Simulation summary

The (V_{O}–Hᵢ) defect complex in rhombohedral lanthanum aluminium oxide (space group R3̄c) (charge +1, C2 symmetry, local vibrational mode: the highest of 3) was studied in r2SCAN meta-GGA (remark: the H fills the vacancy), where its fraction of the mode's kinetic energy localized on the defect's H atom equals 0.94 and its angle between the c axis and the displacement of the defect H atom equals 52 deg. the gas-phase ion-pair formation e⁻ + W(NtBu)(NMe2) → W(NtBu)⁺ + NMe2⁻ + e⁻ was studied in B2GP-PLYP-D3(BJ)//ωB97X-D3(BJ) (remark: not checked against measurements; a ground state's spin is unsure), where its thermochemical threshold at 0 K equals 9.65 eV. one Cd atom on free-standing graphene with a divacancy was studied in r²SCAN+rVV10 (remark: this method missed its lab check), where its binding energy at the global-minimum site with respect to the free atom, positive if bound equals 1.40 eV, its penetration transition-state energy vs. free atom equals 0.64 eV, its adsorption energy at the most stable site relative to bulk Cd, negative if more stable than the bulk equals -0.08 eV, its energy of the penetration transition state referenced to bulk Cd equals 1.97 eV, its energy of the most strongly bound site measured from the adatom state on the pristine sheet equals -1.23 eV and its ETS for penetration vs. adatom on the pristine sheet equals 0.81 eV. Within HSE06 hybrid DFT, fluorine substituting for oxygen in amorphous indium zinc oxide with In:Zn = 2:1 (oxygen position formerly bound to zinc (1.98 Å) and indium (2.12, 2.12, 2.59 Å), electron chemical potential at the CBM, atomic references ½F₂ and ½O₂) (remark: a learned potential made the glass; not checked against measurements; one site in one model) is found to have an E_f (q = +1) of -1.59 eV. Within r²SCAN+rVV10, Zn₀.₆₇Mg₀.₃₃O:S (wurtzite, 4.17% of anion sites substituted) (stress-free, Zn₃₂Mg₁₆O₄₆S₂ SQS supercell, one configuration) is found to have a cell volume divided by the number of cation sites of 23.93 Å³, a c/a ratio of 1.592 and an internal parameter u averaged over the cell of 0.3831. gaseous SiHMeCl2 (name: dichloro(methyl)silane) was studied in ωB97X-D3(BJ), where its charge on the Si atom from Hirshfeld population analysis (HPA) equals 0.36 e, its Hirshfeld charge of the lone H atom attached to the central Si atom equals -0.06 e, its total Hirshfeld charge of the methyl group equals -0.05 e and its Hirshfeld net atomic charge on each chlorine equals -0.12 e. the homogeneous gas-phase silylation step RuF₅ + Si₂H₆ → Ru(SiH₃)F₄ + SiH₃F was studied in ωB97X-D3(BJ) (remark: spin-contaminated; a species has a lower, rearranged form; a species is a high-lying doublet, not what would really form), where its Ru-Si bond length in the first product (bond formed by the reaction) equals 2.41 Å, its Ru-Si Mayer BO (bond formed, product 1) equals 0.87 and its Hirshfeld charge q(Ru) in the first product equals 0.74 e. Within transition-state theory on optB88-vdW//r²SCAN+rVV10, the reaction Ru(chd)(CO)2* + H2 → RuH(CO)2(chd·H)* (and then RuC8H10O2 leaves to the gas) on methylated amorphous SiO2 (a model of SiOCH), with 2.8 Si-CH3 and 1.4 OH per nm², carrying the product of Ru(chd)(CO)3 → Ru(chd)(CO)2* + CO (1.45 nm² surface unit cell, gas-phase pressure of 10 Pa) (remark: not checked against measurements; an upper limit; one patch of a glass that a learned potential made; the slab may have a lower form) is found to have a base-10 logarithm of the per-site net rate in s⁻¹ at 150 °C, assuming no competing reactions of -2.5, a base-10 logarithm of the per-site net rate in s⁻¹ at 250 °C, assuming no competing reactions of -1.5, a base-10 logarithm of the per-site net rate in s⁻¹ at 350 °C, assuming no competing reactions of -0.9 and a base-10 logarithm of the per-site net rate in s⁻¹ at 450 °C, assuming no competing reactions of -0.4. A surface Ru atom (bonded to O and 9 Ru, and to S of the adsorbate; 1.1 Å below the adsorbate-free surface's top heavy atom; one of 2 alike) beside reacted SOCl2 (split into OS (on Ru) and 2 × Cl (on Ru)) on Ru(0001)-p(2×2)-O (θ = 1/4, hcp sites) (θ = 0.99 nm⁻²) was studied in r²SCAN ΔSCF on r²SCAN+rVV10 geometries (remark: other products may be lower), where its Fermi-referenced Ru 3d5/2 XPS binding energy calibrated to a single measured peak equals 280.09 eV, its ΔBE(Ru 3d5/2) vs. the substrate peak equals 0.10 eV, its Ru 3d5/2 initial-state shift vs. the substrate line equals 0.08 eV and its core-hole screening contribution to the Ru 3d5/2 BE shift relative to the substrate signal equals 0.02 eV. Within r2SCAN meta-GGA, an O atom (neighbours Zn at 1.95 Å (which has 4 O), Zn at 2.04 Å (4 O), In at 2.13 Å (6 O), In at 2.32 Å (6 O)) in a-In–Ga–Zn–O with cation ratio In:Ga:Zn = 4:2:3 (pristine structure from quench run 5) (remark: not checked against measurements; a learned potential made the glass) is found to have an O 1s binding energy shift without final-state effects, relative to the O average in the defect-free film of -0.06 eV. Within transition-state theory on r²SCAN+rVV10, the reaction HfCl4 → HfCl3* + Cl* at a full inhibitor layer of 3-hexyne (bound by hexyne + H* → C6H11*; 2.8 per nm²), less one molecule per cell, on Cu₂O(100) with a bridging OH density of 5.6 nm⁻², as a model of the native oxide on Cu (1.43 nm² surface unit cell, gas-phase pressure of 10 Pa) (remark: not checked against measurements; from a constrained structure, not a true saddle; with estimated vibrations) is found to have a log10 of the pre-exponential factor for the reaction from the adsorbed state in s⁻¹ at 250 °C of 13.2 and a log10 of the rate constant from the adsorbed state in s⁻¹ at 250 °C of 11.5. Within scalar-relativistic r²SCAN, the isolated neutral C–N diatomic system (lowest electronic state obtained, classical binary collision, repulsive part of the potential only, carbon on nitrogen at rest, incident energy in the lab frame) (remark: not checked against measurements) is found to have a nuclear stopping cross section at 186 eV of 105 eV Å², a nuclear stopping cross section at 557 eV of 161 eV Å², a nuclear stopping cross section at 1857 eV of 188 eV Å² and a nuclear stopping cross section at 5572 eV of 184 eV Å².